Simulation summary

An O atom (bonded to 2 In and 1 Zn at 1.93 to 2.05 Å) in InGaZnO4 in a low-density amorphous state at 5.53 g/cm³ (defect-free, quenched sample 7) was studied in r²SCAN with semicore states (remark: such values missed their lab check; a learned potential made the glass), where its quadrupole coupling C_Q of ¹⁷O equals 5.61 MHz.